Simulation summary

4H-silicon carbide in P63mc, nearest-neighbor H_i–Mg_Si pair, k configuration on the Si sublattice, M(q = 0) = 1 μ_B, M(q = -1) = 0 μ_B / DD-r²SCAN (remark: such values missed their lab check) / relaxation energy in charge state 0, from the equilibrium geometry of charge state -1: 0.31 eV / Huang–Rhys factor in charge state 0, starting from the geometry of charge state -1: 4.7 / effective vibrational quantum ħΩ at charge 0 along the generalized coordinate Q between charge states 0 and -1: 56 meV / relaxation energy in charge state -1, from the equilibrium geometry of charge state 0: 0.40 eV / Huang–Rhys factor in charge state -1, starting from the geometry of charge state 0: 5.6 / effective vibrational quantum ħΩ at charge -1 along the generalized coordinate Q between charge states 0 and -1: 63 meV
aluminum nitride (AlN), As_Al center, M_tot = 1 μ_B at q = -1, M_tot = 0 μ_B at q = -2 / HISS (remark: one charge is never the lowest (negative U); such values missed their lab check) / relaxation energy in charge state -1, from the equilibrium geometry of charge state -2: 0.99 eV / Huang–Rhys factor in charge state -1, starting from the geometry of charge state -2: 19 / effective vibrational quantum ħΩ at charge -1 along the generalized coordinate Q between charge states -1 and -2: 46 meV / relaxation energy in charge state -2, from the equilibrium geometry of charge state -1: 1.08 eV / Huang–Rhys factor in charge state -2, starting from the geometry of charge state -1: 21 / effective vibrational quantum ħΩ at charge -2 along the generalized coordinate Q between charge states -1 and -2: 46 meV